DFT results

Crystal	Space group	Functional	Result
orthorhombic La$_3$NSe$_3$	Pnma	r²SCAN+rVV10	single-crystal elastic constant C44 37.3 GPa; single-crystal elastic constant C55 28.0 GPa; single-crystal elastic constant C66 25.4 GPa
monoclinic Pr$_3$Si$_2$S$_8$I	C2/c	DFT-r2SCAN	single-crystal elastic constant C46 -2.0 GPa
Fe4Te3Se	P1	r²SCAN+rVV10	single-crystal elastic constant C45 0.1 GPa; single-crystal elastic constant C46 0.3 GPa; single-crystal elastic constant C56 0.1 GPa
monoclinic BaNaP$_3$O$_6$N$_3$H$_3$	C2/m	DFT-r2SCAN	single-crystal elastic constant C44 21.6 GPa; single-crystal elastic constant C55 32.2 GPa; single-crystal elastic constant C66 17.5 GPa; single-crystal elastic constant C15 11.2 GPa; single-crystal elastic constant C25 -2.9 GPa; single-crystal elastic constant C35 5.5 GPa
Rb4PtSi2O7	P-1	DFT-r2SCAN	single-crystal elastic constant C11 57.1 GPa; single-crystal elastic constant C12 30.7 GPa; single-crystal elastic constant C13 22.3 GPa; single-crystal elastic constant C22 61.0 GPa; single-crystal elastic constant C23 35.4 GPa; single-crystal elastic constant C33 59.7 GPa
tetragonal ScY$_4$As$_5$	I4/m	DFT-r2SCAN	single-crystal elastic constant C16 16.6 GPa
rhombohedral Ga$_3$Ru$_4$Zr	R$\bar{3}$m	DFT-r2SCAN	single-crystal elastic constant C11 340 GPa; single-crystal elastic constant C12 158 GPa; single-crystal elastic constant C13 137 GPa; single-crystal elastic constant C33 389 GPa; single-crystal elastic constant C44 80.7 GPa; single-crystal elastic constant C14 -1.7 GPa
monoclinic GaSc$_3$Te$_2$	C2/m	DFT-r2SCAN	single-crystal elastic constant C46 14.7 GPa
monoclinic HfCu$_2$Te$_2$Se	C2/m	DFT-r2SCAN	single-crystal elastic constant C44 21.2 GPa; single-crystal elastic constant C55 19.2 GPa; single-crystal elastic constant C66 25.3 GPa; single-crystal elastic constant C15 13.1 GPa; single-crystal elastic constant C25 4.2 GPa; single-crystal elastic constant C35 2.5 GPa
MgSnSb	Cm	r²SCAN+rVV10	single-crystal elastic constant C11 69.0 GPa; single-crystal elastic constant C12 36.3 GPa; single-crystal elastic constant C13 7.0 GPa; single-crystal elastic constant C22 78.8 GPa; single-crystal elastic constant C23 15.6 GPa; single-crystal elastic constant C33 71.7 GPa
MnRuRhZn	F-43m	DFT-r2SCAN	single-crystal elastic constant C11 280 GPa; single-crystal elastic constant C12 159 GPa; single-crystal elastic constant C44 139 GPa
monoclinic AlCs$_6$Sb$_3$	P2$_1$/m	r²SCAN+rVV10	single-crystal elastic constant C11 26.6 GPa; single-crystal elastic constant C12 7.8 GPa; single-crystal elastic constant C13 8.4 GPa; single-crystal elastic constant C22 30.7 GPa; single-crystal elastic constant C23 10.7 GPa; single-crystal elastic constant C33 26.9 GPa
La2Fe2S5	Cmc21	DFT-r2SCAN	single-crystal elastic constant C44 27.3 GPa; single-crystal elastic constant C55 34.5 GPa; single-crystal elastic constant C66 35.5 GPa
orthorhombic Ru$_3$Cr	Imm2	DFT-r2SCAN	single-crystal elastic constant C44 143 GPa; single-crystal elastic constant C55 158 GPa; single-crystal elastic constant C66 136 GPa
hexagonal Sn$_2$Mn$_3$Ge	P6/mmm	DFT-r2SCAN	single-crystal elastic constant C11 213 GPa; single-crystal elastic constant C12 78.4 GPa; single-crystal elastic constant C13 29.6 GPa; single-crystal elastic constant C33 169 GPa; single-crystal elastic constant C44 55.0 GPa
monoclinic Ga$_2$Ru$_2$La$_2$B	C2/m	DFT-r2SCAN	single-crystal elastic constant C46 -13.2 GPa
hexagonal Cu$_2$RhMg$_3$Y$_3$	P$\bar{6}$2m	DFT-r2SCAN	single-crystal elastic constant C11 89.6 GPa; single-crystal elastic constant C12 57.8 GPa; single-crystal elastic constant C13 58.5 GPa; single-crystal elastic constant C33 83.3 GPa; single-crystal elastic constant C44 25.6 GPa
tetragonal UTl$_4$O$_5$	I4/m	DFT-r2SCAN	single-crystal elastic constant C11 57.7 GPa; single-crystal elastic constant C12 17.5 GPa; single-crystal elastic constant C13 38.7 GPa; single-crystal elastic constant C33 97.2 GPa; single-crystal elastic constant C44 26.3 GPa; single-crystal elastic constant C66 13.0 GPa
C8H6Br2HgN4	P21/c	r²SCAN+rVV10	single-crystal elastic constant C44 8.8 GPa; single-crystal elastic constant C55 8.3 GPa; single-crystal elastic constant C66 1.7 GPa; single-crystal elastic constant C15 -0.7 GPa; single-crystal elastic constant C25 1.7 GPa; single-crystal elastic constant C35 1.9 GPa
Y6PdZn	I4/mmm	DFT-r2SCAN	single-crystal elastic constant C11 80.3 GPa; single-crystal elastic constant C12 38.6 GPa; single-crystal elastic constant C13 38.4 GPa; single-crystal elastic constant C33 70.2 GPa; single-crystal elastic constant C44 34.9 GPa; single-crystal elastic constant C66 33.9 GPa
rhombohedral AlZnAg$_2$La$_4$	R$\bar{3}$m	DFT-r2SCAN	single-crystal elastic constant C11 79.6 GPa; single-crystal elastic constant C12 41.4 GPa; single-crystal elastic constant C13 32.5 GPa; single-crystal elastic constant C33 87.7 GPa; single-crystal elastic constant C44 15.8 GPa; single-crystal elastic constant C14 -9.7 GPa
triclinic V$_2$AgF$_{12}$	P$\bar{1}$	r²SCAN+rVV10	single-crystal elastic constant C44 12.3 GPa; single-crystal elastic constant C55 14.8 GPa; single-crystal elastic constant C66 6.9 GPa; single-crystal elastic constant C14 -1.4 GPa; single-crystal elastic constant C15 -2.2 GPa; single-crystal elastic constant C16 1.9 GPa
rhombohedral K$_4$RuN$_6$O$_{12}$	R$\bar{3}$	DFT-r2SCAN	single-crystal elastic constant C15 -1.6 GPa
Ca2ScSbO6	P21/m	DFT-r2SCAN	single-crystal elastic constant C44 101 GPa; single-crystal elastic constant C55 92.9 GPa; single-crystal elastic constant C66 86.2 GPa; single-crystal elastic constant C15 -3.6 GPa; single-crystal elastic constant C25 1.7 GPa; single-crystal elastic constant C35 1.2 GPa